{"formula": "amorphous Al2O3 with 7.2 OH/nm²", "case": "reaction [CH3S]* + Mo(CO)6 → [CH3S]Mo(CO)5* + CO at a full inhibitor layer of methanethiol (bound by MeSH + OH* → CH3S* + H2O; 4.5 per nm²), slab cell with a surface area of 1.11 nm²", "xc": "HSE06-D3(BJ)//r2SCAN+rVV10", "remark": "not checked against measurements; one patch of a glass that a learned potential made; the slab has a lower form", "transition-state energy (relative to the separated reactants) [eV]": 0.50, "activation barrier (from the adsorbed state) [eV]": 1.29, "reaction energy (from the separated reactants to the adsorbed products) [eV]": 0.12, "reaction energy (from the separated reactants to the separated products) [eV]": 0.13}
{"formula": "clean Cu(111) surface", "case": "reaction HfCl4 → HfCl3* + Cl* at a full inhibitor layer of butylamine (bound by BuNH2 → C4H10N* + ½ H2; 6.1 per nm²), slab cell with a surface area of 1.48 nm²", "xc": "r2SCAN+rVV10", "remark": "not checked against measurements; an inhibitor lifts off the surface, over an unknown barrier; from a constrained structure, not a true saddle; includes a rearrangement of the surface; the inhibitors move aside, over an unknown barrier", "transition-state energy (relative to the separated reactants) [eV]": 0.10, "activation barrier (from the adsorbed state) [eV]": 0.40, "shift of the transition-state energy by the inhibitor (inhibited less uninhibited surface, each at its best site) [eV]": 1.21}
{"formula": "clean Ru(0001) surface", "case": "reaction HfCp(NMe2)3 → Hf(C5H5)(NMe2)2* + NMe2* (HfCp(NMe2)3 = (cyclopentadienyl)tris(dimethylamido)hafnium) at a full inhibitor layer of methanethiol (bound by MeSH → CH3S* + ½ H2; 6.3 per nm²), less one molecule per cell,, slab cell with a surface area of 1.57 nm²", "xc": "optB88-vdW//r2SCAN+rVV10", "remark": "not checked against measurements; the inhibitors move aside, over an unknown barrier", "transition-state energy (relative to the separated reactants) [eV]": 1.56, "activation barrier (from the adsorbed state) [eV]": 2.44, "shift of the transition-state energy by the inhibitor (inhibited less uninhibited surface, each at its best site) [eV]": 3.27, "reaction energy (from the separated reactants to the adsorbed products) [eV]": 1.47}
{"formula": "amorphous HfO2 with 6.7 OH per nm²", "case": "reaction O-[C5H13O2Si]* + Hf(NMe2)4 → O-Hf(NMe2)3* + [C5H13O2Si]NMe2* (Hf(NMe2)4 = tetrakis(dimethylamido)hafnium) at a full inhibitor layer of trimethoxy(propyl)silane (bound by Si(nPr)(OMe)3 + H* → SiC5H13O2* + CH4O; 2.5 per nm²), less one molecule per cell,, 1.19 nm² cell", "xc": "ωB97M-V//r2SCAN+rVV10", "remark": "not checked against measurements; from a constrained structure, not a true saddle; one patch of a glass that a learned potential made; the true top may be higher", "transition-state energy (relative to the separated reactants) [eV]": 0.33, "activation barrier (from the adsorbed state) [eV]": 1.39}
{"formula": "a-Si3N4 with 4.3 NH2/nm² and 4.3 NH/nm²", "case": "reaction [C4H11N]* + MoCl5 → [C4H11N]·MoCl5 at a full inhibitor layer of butylamine (bound by BuNH2 → C4H11N*; 1.7 per nm²), slab cell with a surface area of 1.16 nm²", "xc": "HSE06-D3(BJ)//r2SCAN+rVV10", "remark": "not checked against measurements; an unconfirmed saddle; its edge-sharing tetrahedra may be unusually reactive; its electronic state is in doubt; one patch of a glass that a learned potential made; the slab has a lower form", "transition-state energy (relative to the separated reactants) [eV]": -0.82, "activation barrier (from the adsorbed state) [eV]": 1.86}
{"formula": "clean TiN(100) surface", "case": "reaction [C5H9O2]* + MoCl5 → Cl* + [C5H9O2]MoCl4* at a full inhibitor layer of pivalic acid (bound by tBuCOOH → C5H9O2* + ½ H2; 3.9 per nm²), slab cell with a surface area of 1.78 nm²", "xc": "r2SCAN+rVV10", "remark": "not checked against measurements; from a constrained structure, not a true saddle; the reference layer relaxed to a lower form", "transition-state energy (relative to the separated reactants) [eV]": 1.95}
{"formula": "amorphous SiO2 with 4.1 OH per nm²", "case": "reaction O-[C3H9Si]* + CoCp2 → O-Co(C5H5)* + [C3H9Si]C5H5 (CoCp2 = bis(cyclopentadienyl)cobalt) at a full inhibitor layer of (dimethylamino)trimethylsilane (bound by SiMe3(NMe2) + H* → SiC3H9* + C2H7N; 2.8 per nm²), 1.45 nm² cell", "xc": "optB88-vdW//r2SCAN+rVV10", "remark": "not checked against measurements; from a constrained structure, not a true saddle; one patch of a glass that a learned potential made; the slab has a lower form", "transition-state energy (relative to the separated reactants) [eV]": 2.78, "activation barrier (from the adsorbed state) [eV]": 3.49}
{"formula": "clean W(110) surface", "case": "reaction HfCp(NMe2)3 → Hf(C5H5)(NMe2)2* + NMe2* (HfCp(NMe2)3 = (cyclopentadienyl)tris(dimethylamido)hafnium) at a full inhibitor layer of butyl(dimethylamino)dimethylsilane (bound by SiMe2(nBu)(NMe2) → SiC8H20N* + ½ H2; 2.0 per nm²), less one molecule per cell,, slab cell with a surface area of 1.48 nm²", "xc": "optB88-vdW//r2SCAN+rVV10", "remark": "not checked against measurements; from a constrained structure, not a true saddle; the top may be a constrained point on the way into the layer", "transition-state energy (relative to the separated reactants) [eV]": 0.01, "activation barrier (from the adsorbed state) [eV]": 1.18, "shift of the transition-state energy by the inhibitor (inhibited less uninhibited surface, each at its best site) [eV]": 2.24}
{"formula": "clean Mo(110) surface", "case": "reaction Hf(NMe2)4 → Hf(NMe2)3* + NMe2* (Hf(NMe2)4 = tetrakis(dimethylamido)hafnium) at a full inhibitor layer of butylphosphonic acid (bound by BuPO3H2 → PC4H10O3* + ½ H2; 5.9 per nm²), slab cell with a surface area of 1.54 nm²", "xc": "optB88-vdW//r2SCAN+rVV10", "remark": "not checked against measurements; a structure isn't fully relaxed; a surface atom is drawn up, over an unknown barrier; an inhibitor lifts off the surface, over an unknown barrier; includes a rearrangement of the surface; its electronic state is in doubt; the inhibitors move aside, over an unknown barrier; the top may be a constrained point on the way into the layer", "transition-state energy (relative to the separated reactants) [eV]": 5.55, "shift of the transition-state energy by the inhibitor (inhibited less uninhibited surface, each at its best site) [eV]": 8.31}
{"formula": "amorphous TiO2 with 4.1 OH/nm²", "case": "reaction [C4H10O3P]* + Ru(tmm)(CO)3 → [C4H10O3P]Ru(tmm)(CO)2* + CO (Ru(tmm)(CO)3 = tricarbonyl(trimethylenemethane)ruthenium) at a full inhibitor layer of butylphosphonic acid (bound by BuPO3H2 + OH* → PC4H10O3* + H2O; 3.4 per nm²), less one molecule per cell,, slab cell with a surface area of 1.46 nm²", "xc": "HSE06-D3(BJ)//r2SCAN+rVV10", "remark": "not checked against measurements; a lower path may exist; a spectator ligand has slipped on or left its metal; from a constrained structure, not a true saddle; one patch of a glass that a learned potential made; the constraint may raise the top; the reference layer relaxed to a lower form; the true top may be higher", "transition-state energy (relative to the separated reactants) [eV]": 1.41, "activation barrier (from the adsorbed state) [eV]": 1.97}